DFT results

Q: What does HSE06 give for the (100) surface of CaAuInGa in C2/m (5.2 Å film) (remark: doubtful: it includes the strain energy of another functional's geometry)?
A: The surface energy σ is 0.79 J m⁻².

Q: What does PBEsol give for the (1 0 0) face of Ru2YCP in No. 63 (slab thickness = 5.6 Å)?
A: The surface energy σ is 2.30 J m⁻².

Task: estimate the r2SCAN+SOC result for the (1 0 0) face of Pd2YSi2 in No. 139 (slab thickness = 12.3 Å).
Answer: surface energy σ 1.70 J m⁻²

Task: estimate the HSE06 result for the (11-20) face of Zn2Cd3S2Te3 in No. 160 (slab thickness = 4.3 Å).
Answer: surface energy σ 0.14 J m⁻²

Q: What does HSE06 give for the (1 0 0) face of CuSr2O2ClBr in No. 107 (slab thickness = 7.9 Å) (remark: doubtful: it includes the strain energy of another functional's geometry)?
A: The surface energy σ is 0.73 J m⁻².

Task: estimate the r2SCAN result for the (001) surface of Au5Cu4Ga2 in C2/m (9.6 Å film).
Answer: surface energy σ 0.84 J m⁻²

Task: estimate the mBEEF result for the (1 1 0) face of Mo2TaTi in No. 99 (slab thickness = 6.7 Å) (remark: doubtful: it includes the strain energy of another functional's geometry).
Answer: surface energy σ 2.61 J m⁻²

Task: estimate the HSE06 result for the (10-10) face of AlAu5 in No. 189 (slab thickness = 8.6 Å) (remark: doubtful: it includes the strain energy of another functional's geometry).
Answer: surface energy σ 0.97 J m⁻²

Q: What does LDA give for the (10-10) face of Bi2ZnSr6 in No. 189 (slab thickness = 22.9 Å) (remark: doubtful: it includes the strain energy of another functional's geometry)?
A: The surface energy σ is 0.65 J m⁻².

Q: What does r2SCAN give for the (10-10) surface of Ti2Si in P63/mmc (3.8 Å film)?
A: The surface energy σ is 2.33 J m⁻².

Q: What does PET-OMAD-S (machine-learned potential) give for the (1 0 1) face of CuRu4Zr5 in No. 123 (slab thickness = 12.6 Å)?
A: The surface energy σ is 2.45 J m⁻².

Task: estimate the PET-OMat-S (machine-learned potential) result for the (110) surface of Fe2HfF8 in I-42m (7.0 Å film).
Answer: surface energy σ 0.57 J m⁻²

Task: estimate the MACE-MPA-0 (machine-learned potential) result for the (0 1 0) face of NiPt5Ge4 in No. 38 (slab thickness = 6.9 Å).
Answer: surface energy σ 1.05 J m⁻²

Task: estimate the r2SCAN+rVV10 result for the (1 1 0) face of B2 AlOs (slab thickness = 12.7 Å) (remark: doubtful: it includes the strain energy of another functional's geometry).
Answer: surface energy σ 2.99 J m⁻²

Q: What does HISS give for the (0001) face of Al4Ni2Co in No. 166 (slab thickness = 12.9 Å) (remark: doubtful: it includes the strain energy of another functional's geometry)?
A: The surface energy σ is 1.83 J m⁻².

Q: What does r2SCAN+SOC give for the (0 1 0) face of Pd2B in No. 58 (slab thickness = 5.1 Å) (remark: doubtful: it includes the strain energy of another functional's geometry)?
A: The surface energy σ is 1.75 J m⁻².

Task: estimate the MEAM (force field) result for the (111) surface of VCo3 in Pm-3m (8.0 Å film).
Answer: surface energy σ 2.12 J m⁻²

Task: estimate the r2SCAN result for the (1 0 0) face of NiNb2 in No. 140 (slab thickness = 9.2 Å).
Answer: surface energy σ 2.66 J m⁻²

Q: What does PET-OMat-S (machine-learned potential) give for the (1 0 1) face of Al5Co4Rh in No. 123 (slab thickness = 11.2 Å)?
A: The surface energy σ is 2.54 J m⁻².

Task: estimate the PBEsol result for the (010) surface of La2RhGa in P21/m (7.8 Å film).
Answer: surface energy σ 1.00 J m⁻²

Task: estimate the PBEsol result for the (0 0 1) face of AlInSe2 in No. 15 (slab thickness = 12.3 Å).
Answer: surface energy σ 0.50 J m⁻²

Task: estimate the PET-OMAD-S (machine-learned potential) result for the (010) surface of PbCdSnTe3 in Imm2 (6.3 Å film).
Answer: surface energy σ 0.13 J m⁻²

Q: What does HSE06 give for the (1 0 0) face of SnNiRhLaAs in No. 129 (slab thickness = 4.3 Å) (remark: doubtful: it includes the strain energy of another functional's geometry)?
A: The surface energy σ is 1.07 J m⁻².

Q: What does PBEsol give for the (1 0 0) face of RhRuTaGe in No. 119 (slab thickness = 4.0 Å)?
A: The surface energy σ is 2.43 J m⁻².

Q: What does MS0 give for the (1 1 0) face of CrTa3 in No. 123 (slab thickness = 8.9 Å) (remark: doubtful: it includes the strain energy of another functional's geometry)?
A: The surface energy σ is 2.64 J m⁻².

Task: estimate the PBEsol result for the (110) surface of Ta2NbRu3 in P4/mmm (8.6 Å film).
Answer: surface energy σ 2.53 J m⁻²

Q: What does SevenNet-0 (machine-learned potential) give for the (1 0 1) face of CuAu I (slab thickness = 11.1 Å)?
A: The surface energy σ is 0.91 J m⁻².

Q: What does r2SCAN+SOC give for the (100) surface of Rh2O3 in Pbcn (3.6 Å film) (remark: doubtful: it includes the strain energy of another functional's geometry)?
A: The surface energy σ is 1.51 J m⁻².

Task: estimate the HISS+SOC result for the (0 1 0) face of PtZr2Ge in No. 11 (slab thickness = 5.9 Å) (remark: doubtful: it includes the strain energy of another functional's geometry).
Answer: surface energy σ 2.04 J m⁻²

Task: estimate the PET-OMAD-S (machine-learned potential) result for the (1 0 0) face of AlGa4Sb5 in No. 119 (slab thickness = 6.5 Å).
Answer: surface energy σ 0.54 J m⁻²

Task: estimate the SOGGA result for the (11-20) face of CuRu in No. 187 (slab thickness = 6.5 Å) (remark: doubtful: it includes the strain energy of another functional's geometry).
Answer: surface energy σ 2.49 J m⁻²

Q: What does BEEF-vdW give for the (1 1 0) face of Ni2TaHf3 in No. 42 (slab thickness = 4.4 Å) (remark: doubtful: it includes the strain energy of another functional's geometry)?
A: The surface energy σ is 2.09 J m⁻².